First-principles data

formula & symmetry & case & functional & remark & result \\
\hline
orthorhombic Ga$_{2}$ZnSc$_{3}$ & Cmcm & - & r2SCAN & - & density 4.85 g/cm^3; E$_{compound}$ − E$_{competing}$ phases 42 meV atom⁻¹; atomization energy per atom 3.77 eV per atom; density of states at the Fermi energy 0.67 per eV per atom \\
orthorhombic Sb$_{2}$Te$_{2}$S & Pnma & - & the study of doping limits (r2SCAN+rVV10, against HSE06's band edges) & - & n-type Fermi-level limit below E$_{C}$ 0.18 eV; lowest Fermi level attainable by p-type doping, referenced to the VBM -0.14 eV; larger of the n-type and p-type doping limits 0.18 eV \\
monoclinic CdAg$_{4}$Ge$_{2}$S$_{7}$ & Cc & - & the study of doping limits (r2SCAN, against HSE06's band edges) & - & n-type Fermi-level limit below E$_{C}$ 0.70 eV; lowest Fermi level attainable by p-type doping, referenced to the VBM 0.43 eV; larger of the n-type and p-type doping limits 0.70 eV \\
monoclinic W$_{8}$YBa$_{7}$O$_{32}$ & C2 & - & B3LYP & the magnetic order is undecided & maximum local magnetic moment 0.29 μB; μ_0M_s 0.01 T \\
cubic Ge$_{64}$F & P$\bar{4}$3m & ISPIN = 1 & r2SCAN & - & V/N 22.6 Å^3/atom \\
K6CdTe4 & P63mc & (10-10) surface & r2SCAN & - & ionisation energy 3.32 eV \\
Sc3MgAl & Cmcm & (010) surface & r2SCAN & - & r2SCAN molecular adsorption energy of CH$_{4}$ -0.12 eV \\
hexagonal CdCaGe & P$\bar{6}$2m & - & r2SCAN & - & total magnetic moment per atom 0.00 μB per atom \\